Calculated properties

Compound; Symmetry; System; Theory; Remark; Electron band mass [m0]
Ge2Bi2S5; -; free-standing 2D crystal, on the lattice of Ge2Bi2Se5; revTPSS; -; 0.15
HfPtS4; P1, No. 1; -; DFT (LDA); -; 0.74
LiZnInSe3; Cm, No. 8; -; DFT-PBEsol; -; 0.15
cesium sodium scandium chloride double perovskite; -; -; rSCAN; doubtful: the result may have an error that comes from the set-up or the analysis; 2.89
BaSrBi4O12; C2/m, No. 12; +0.8% biaxial strain in the (001) plane; optPBE-vdW; -; 0.42
Sn2GeS6; R-3; at 2 GPa; rev-vdW-DF2; -; 0.33
La2Pd2O7; Fd-3m, No. 227; -; DFT-HSE06; -; 0.83
LuAlH6; R-3m, No. 166; at 6 GPa; DFT-r2SCAN; doubtful; 0.29
CCl2F3I; Cmce, No. 64; -; rVV10; doubtful; 3.37
2H-strontium nickelate; -; -1.5% uniaxial strain along [1-100]; DFT-r2SCAN; doubtful; 1.35
C4H10F4SiS2; P21/c, No. 14; -; r2SCAN+rVV10+SOC; -; 1.28
BaLaO6I; P312, No. 149; on the lattice of BaLuO6I; DFT-PBEsol; -; 0.64